Simulation summary

| Crystal | Case | Functional | Remark | Result |
|---|---|---|---|---|
| free-standing (001) slab of monoclinic (P21/c) HfO2 with 6 cation layers | with 1 HCl taken up on each face per 26 Å² cell | r²SCAN on r²SCAN+rVV10 geometries | not checked against measurements | specific surface energy (mean of both faces, relative to the crystal and free HCl at 0 K) 0.5 J m-2; energy with respect to the bulk monoclinic (P21/c) phase and isolated HCl at 0 K 144.4 meV per cation; E_ads per HCl on the clean slab (negative if exothermic) -2.042 eV |
| freestanding (011)-oriented ZrO2 thin film 8 cation layers thick, cut from the ferroelectric orthorhombic Pca2_1 phase | polar axis c, with 1 × (NH2⁻ added on the positive face and H⁺ added on the negative face) per 38 Å² cell | r²SCAN on r²SCAN+rVV10 geometries | not checked against measurements | specific surface energy (mean of both faces, relative to the crystal and free NH3 at 0 K) 1.3 J m-2; energy with respect to the bulk monoclinic (P21/c) phase and isolated NH3 at 0 K 426.3 meV per cation; bulk energy of the parent phase with respect to monoclinic P21/c bulk 50.0 meV per cation |
| a free-standing (100) film of 6 cation layers cut from polar orthorhombic (Pca21) Hf0.5Zr0.5O2 | polar axis c, Hf and Zr in alternate planes, at -1.5% biaxial strain, bare | PBEsol on r²SCAN+rVV10 geometries | not checked against measurements | specific surface energy (mean of both faces, relative to the equally strained crystal) 1.6 J m-2; formation energy from unstrained monoclinic (P21/c) bulk 474.4 meV per cation; total energy of the uncleaved crystal at matching strain relative to that of undeformed monoclinic bulk (space group P21/c) 71.8 meV per cation; electron potential energy in vacuum outside the positive polar surface minus that outside the negative one -0.18 eV |